Computed values

crystal	symmetry	system	functional	result
SrCa2PdAl3Ge2	Amm2	-	DFT (r2SCAN)	density of states within about 0.4 eV of the Fermi level 0.384 states/eV per atom; shear modulus (Hill average) 46.66 GPa; Young's modulus (Hill average) 113.2 GPa; energy of mixing from Ca3PdAl3Ge2 and Sr3PdAl3Ge2 in the P-62m structure 6.598 meV/atom; Poisson's ratio (Hill average) 0.213; longitudinal speed of sound in a polycrystal 5.434 km/s
Pb3Sn2Se4Te(11-20) slab	R3m, #160	slab thickness = 4.3 Å	DFT (r2SCAN)	ionization energy 4.8 eV